Q: What does r2SCAN+rVV10 give for HfZrZn4 (F-43m)?
A: The density of electronic states g(E) within roughly 0.4 eV on either side of the Fermi level is 0.915 states/eV per atom.

Q: What does HSE06 give for HfPd2In (P4/mmm) (under +1.6% of biaxial strain in the (001) plane (on the ordered crystal's own axes))?
A: The density of electronic states g(E) within roughly 0.4 eV on either side of the Fermi level is 0.380 states/eV per atom.

Q: What does LDA give for Hf2Zr2CoRuSi4 (Cm)?
A: The density of electronic states g(E) within roughly 0.4 eV on either side of the Fermi level is 0.578 states/eV per atom.

Task: estimate the r²SCAN result for neutral carbon on the silicon site (C_{Si}) in CeCr2CSi2 (P4/mmm) (24-atom supercell).
Answer: density of electronic states g(E) within roughly 0.4 eV on either side of the Fermi level 1.137 states/eV per atom

Task: estimate the r²SCAN result for an iron-for-vanadium substitution (Fe_{V}) (site 4 of 5) in V12AuSi3 (Pmmm) (1/24 substitution).
Answer: density of electronic states g(E) within roughly 0.4 eV on either side of the Fermi level 1.059 states/eV per atom

Task: estimate the r²SCAN result for BeCdSn4Zn2Te8 (P-1).
Answer: density of electronic states g(E) within roughly 0.4 eV on either side of the Fermi level 0.254 states/eV per atom

Task: estimate the PBEsol result for an iridium-for-platinum substitution (Ir_{Pt}) (site 1 of 3) in Y2Pt4Al3Sn (C222) (1/12 substitution).
Answer: density of electronic states g(E) within roughly 0.4 eV on either side of the Fermi level 0.460 states/eV per atom

Q: What does r2SCAN+D3(BJ)-ATM give for Zr2AgS4 (Fd-3m)?
A: The density of electronic states g(E) within roughly 0.4 eV on either side of the Fermi level is 0.395 states/eV per atom.